First-principles data

amorphous Hf oxynitride with 39% N by r2SCAN with HSE06's shift (remark: a learned potential made the glass) → calculated band gap energy by the Tauc method 3.50 eV, optical constant n at 633 nm 2.413
a-As₃₁Sb₇Ge₅Se₅₇ by r2SCAN with HSE06's shift (remark: a learned potential made the glass; this method failed a lab check: Tauc gap, between like materials) → calculated band gap energy by the Tauc method 1.55 eV
amorphous Hf67Si23La10 oxynitride with 19% N by r2SCAN with HSE06's shift (remark: a learned potential made the glass) → calculated band gap energy by the Tauc method 4.23 eV, optical constant n at 633 nm 2.078
a-Sb₃₅As₂₄Se₄₁ by r2SCAN with HSE06's shift (remark: a learned potential made the glass; this method failed a lab check: Tauc gap, between like materials) → calculated band gap energy by the Tauc method 0.854 eV